DFT results

symmetric tilt boundary on the (22$\bar{4}$7) plane of hcp ruthenium, rotation axis [1$\bar{1}$00] by LAK + Landauer transport (remark: the same calculation in r2SCAN missed its lab check) → resistance-area product 0.733 fΩ m², mean electron reflection probability 56.3 %, area-normalised Landauer conductance, G/A 0.7688 ×10¹⁵ S/m²
loss of one B atom from B(OH$_{2}$) to give H$_{2}$O in the gas phase by PBE0-D3(BJ)//ωB97X-D3(BJ) (remark: not checked against measurements; the neutral has a lower form) → ΔE$_{diss}$(0 K) 0.36 eV
α-quartz silica (space group P3$_{2}$21), complex of C at the O position and C at the O position (C$_{\mathrm{O}}$–C$_{\mathrm{O}}$), charge -1, C1 symmetry, local vibrational mode: the 2nd highest of 2, shared by the defect's C and C, in a phonon gap by r2SCAN meta-GGA (remark: its lab check passed, but had no case like this) → wave number within the harmonic approximation 946 cm-1, harmonic frequency with one ²⁸Si atom 1.80 Å from the defect's C replaced by ³⁰Si 942 cm-1
gas-phase reaction MoH2Cp2 + HOSiH2OSiH2OH → MoH(OSiH2OSiH2OH)Cp2 + H2, second reactant: a molecular model of a pair of neighbouring silanols; surface modeled: silica by r2SCAN-D4//ωB97X-D3(BJ) (remark: not checked against measurements) → enthalpy change of the reaction at 298 K -25.9 kJ/mol
gaseous ReO2(NH2), name: amidodioxorhenium by binary-encounter-Bethe (BEB) theory on Hartree-Fock orbitals with an ωB97M-V threshold (remark: not checked against measurements; Hartree-Fock's electronic state may differ from DFT's) → total ionisation cross section σ$_{ion}$ for 10 eV electrons 0.107 Å², total ionisation cross section σ$_{ion}$ for 12 eV electrons 0.383 Å², total ionisation cross section σ$_{ion}$ for 15 eV electrons 1.01 Å², total ionisation cross section σ$_{ion}$ for 20 eV electrons 2.75 Å², total ionisation cross section σ$_{ion}$ for 30 eV electrons 5.63 Å², total ionisation cross section σ$_{ion}$ for 50 eV electrons 8.25 Å²
hexagonal ZnO (P63mc) with H substituting for 2.78% of the O atoms (1.2×10²¹ cm⁻³), neutral impurities periodically arranged on sites of 3m symmetry, undoped crystal's r2SCAN cell dimensions, no spin-orbit interaction by LAK on r2SCAN geometries (remark: the same calculation in HSE06 missed its lab check; another form is close in energy, and other methods may prefer it) → calculated carrier-induced bandgap shift at matched electron density (undoped host, uniform neutralising background) -0.009 eV, optical bandgap increase of the undoped host with as many excess electrons in a homogeneous neutralizing background 1.313 eV, electron optical effective mass (undoped host, same electron concentration, jellium background) 0.469 m_e, Drude plasma frequency of the pristine host with the same electron concentration and a uniform compensating background 1.86 eV
Al(CH$_{3}$)BrCl adsorbed on an aluminum-terminated γ-TiAl(110) slab by detailed balance with unit sticking on RPBE//rev-vdW-DF2 (remark: the same calculation in rev-vdW-DF2 missed its lab check on binding energies) → lg(k$_{des}$/s⁻¹) at T = 200 °C 7.8, lg(k$_{des}$/s⁻¹) at T = 300 °C 9.4, lg(k$_{des}$/s⁻¹) at T = 400 °C 10.5
Pd atom inserted into amorphous Ti$_{42}$C$_{17}$N$_{41}$, relaxed from the largest voids, site-averaged by RPBE on r2SCAN geometries (remark: the same calculation in r2SCAN missed its lab check; a learned potential made the glass; other atoms move most in some hops; some hops end in hardly any well; single hops understate the barrier to diffusion) → min E$_{m}$ (single hop) 0.91 eV, saddle-point solution energy of the lowest-barrier hop vs. bulk Pd 1.50 eV
reaction 2 WOF4(g) + 3 SiCl4(g) + 6 H2(g) → W(s) + WO2F2(g) + 3 SiF2(g) + 12 HCl(g) by optB88-vdW//rev-vdW-DF2 (remark: this method missed its lab check, putting depositions too far uphill) → reaction energy (electronic) 10.06 eV, free energy of reaction, ΔG$_{r}$, at 200 °C and a partial pressure of 1 bar for each gas 5.72 eV, free energy of reaction, ΔG$_{r}$, at 300 °C and a partial pressure of 1 bar for each gas 4.84 eV, free energy of reaction, ΔG$_{r}$, at 400 °C and a partial pressure of 1 bar for each gas 3.98 eV
wurtzite AlN with Sc on 16.7% of the cation sites, (0001) film at +1% biaxial strain, one quasi-random Al40Sc8N48 cell by r2SCAN+rVV10 (remark: not checked against measurements) → c-axis longitudinal acoustic velocity with piezoelectric stiffening 9.68 km s⁻¹
MnP-type NiSi with Sb substituted on Si sites at the (111) twin boundary, one solute per 1.14 nm² of boundary area by r2SCAN meta-GGA (remark: not checked against measurements; the cut leaves faces that lie above the crystal's plain ones) → change in Griffith work of interfacial separation per solute atom (Rice-Wang, negative if embrittling), solute kept at the site where cleavage finds it -1.53 eV, work of separation with solute minus that without, per area (solute not moved to another surface site after cleavage) -0.21 J m-2, surface binding energy of the solute with respect to a substitutional site in bulk NiSi, solute left in place on cleavage, negative for binding -2.05 eV
the reaction HCOOH* → COOH* + H* on Mo(110) precovered with 1.7 PhEt per nm², 1.75 nm² cell, PhEt: ethylbenzene by harmonic transition-state theory on optB88-vdW//rev-vdW-DF2 (remark: the same calculation in rev-vdW-DF2 missed its lab check on clean surfaces' barriers; the barrier may be too high, as the path starts above the reactants' lowest state; the search may have missed a lower arrangement of the layer; any barrier to entering the layer is left out) → common logarithm of the reaction probability per surface collision from the gas phase at 300 °C, layer blocking not included 0.0
gas-phase metathesis of NbCl$_{5}$ with SiH$_{3}$N(CH$_{3}$)$_{2}$ to form Nb(N(CH$_{3}$)$_{2}$)Cl$_{4}$ and SiH$_{3}$Cl by PBE0-D3(BJ)//ωB97X-D3(BJ) (remark: not checked against measurements) → enthalpy change of the reaction at 298 K -46.2 kJ/mol
H-terminated Si(111) with one H per top-layer Si atom, etch step (*Si)SiHCl2 + H(g) → *Si• + SiH2Cl2(g) (H• breaking the last Si-Si back bond), 1.15 nm² supercell by HSE06-D3(BJ)//r2SCAN+rVV10 with a ωB97M-V cluster correction (remark: r2SCAN+rVV10 missed its lab check on barriers; no saddle was found; semilocal DFT tends to lower or remove radicals' barriers) → effective barrier including desorption, defined as the largest rise from any state to a later state 0.36 eV
fluorite-type cobalt disilicide (space group Fm$\bar{3}$m), Sc at the Co position (Sc$_{\mathrm{Co}}$) by r2SCAN meta-GGA (remark: not checked against measurements) → lowest eigenvalue of the elastic dipole tensor (positive for lattice expansion) 5.5 eV, P$_{2}$, elastic dipole tensor eigenvalue with P$_{1}$ ≤ P$_{2}$ ≤ P$_{3}$ (positive for expansion) 26.7 eV, highest principal component of the elastic dipole tensor, P$_{max}$ (positive for expansion of the host) 26.7 eV
P21/c HfO$_{2}$ with 6.25% of the cations replaced by Sr, charge-balanced by O vacancies at 3.12% site concentration, coherent with the (111) plane of the polar phase at +2% biaxial strain, in its own most stable orientation, one SQS supercell (Hf$_{30}$Sr$_{2}$O$_{62}$) by r2SCAN+rVV10 → effective coordination of Sr atoms 5.8, average bond length of Sr 2.407 Å, effective coordination of Hf atoms 6.5, average bond length of Hf 2.117 Å, effective coordination of O atoms 3.3, average bond length of O 2.120 Å